Computed values

crystal & symmetry & theory & result \\
\hline
cubic IrMnTiGe & #216 & DFT (LDA) & shear modulus (Hill average) 109.0 GPa; Young's modulus (Hill average) 286.8 GPa; elastic constant C11 414.8 GPa; elastic constant C12 182.3 GPa; elastic constant C44 104.3 GPa; Poisson's ratio (Hill average) 0.316 \\
rhombohedral Cu$_{3}$MgS$_{2}$Se$_{2}$ & #160 & MACE-MPA-0 (machine-learned potential) & shear modulus (Hill average) 16.64 GPa; Young's modulus (Hill average) 45.78 GPa; elastic constant C11 84.99 GPa; elastic constant C12 54.47 GPa; elastic constant C13 41.64 GPa; elastic constant C33 107.1 GPa \\